DFT results

| Formula | Symmetry | System | Functional | Remark | E_form [eV] |
|---|---|---|---|---|---|
| Zn3SeTe2 | Cmc2_1 | neutral Te on the Se site, 24-atom simulation cell, with respect to the elemental phases | SevenNet-l3i5 (machine-learned potential) | - | 0.48 |
| Y2InN3 | I4/mmm | neutral N vacancy (next to 4 In and 2 Y), 30-atom simulation cell, with respect to the elemental phases | LDA | doubtful: it includes the strain energy of another functional's geometry | 1.90 |
| HfTiGe2Si2 | F222 | neutral Si vacancy, 36-atom simulation cell, with respect to the elemental phases | r2SCAN | - | 1.93 |
| ZrN | P6_3/mmc | neutral N vacancy, supercell of 36 atoms, under nitrogen-rich conditions | PET-MAD-S 1.6 (machine-learned potential) | - | 3.63 |
| β-Y2Si2O7 | - | neutral Si vacancy, 33-atom simulation cell, with respect to the elemental phases | SCAN | doubtful: it includes the strain energy of another functional's geometry | 15.32 |
| MgZnO2 | R-3m | neutral Zn on the Mg site, 28-atom simulation cell, with respect to the elemental phases | PBE | doubtful: it includes the strain energy of another functional's geometry | 2.86 |
| LaFeSi | P4/nmm | neutral La on the Fe site, 24-atom simulation cell, with respect to the elemental phases | PBEsol | - | 3.60 |
| LuThAl6 | P-6m2 | neutral Al vacancy (12-fold site), 24-atom simulation cell, with respect to the elemental phases | PET-MAD-S 1.6 (machine-learned potential) | - | 1.40 |
| Ga2CS | R3m | neutral Ga vacancy (4-fold site), 28-atom cell, from the pure elements | MACE-MPA-0+D3(BJ) (machine-learned potential) | - | 1.49 |
| TaMnAl10 | P312 | neutral Al vacancy (site 2 of 5), 36-atom simulation cell, with respect to the elemental phases | SevenNet-0 (machine-learned potential) | - | 0.88 |
| Ga3AlO6 | Cm | neutral Li interstitial, 30-atom simulation cell, with respect to the elemental phases | PBEsol | - | 0.95 |
| Mg2Pb | P-3m1 | neutral Mg interstitial, 27-atom cell, Mg-rich | r2SCAN | doubtful | 1.03 |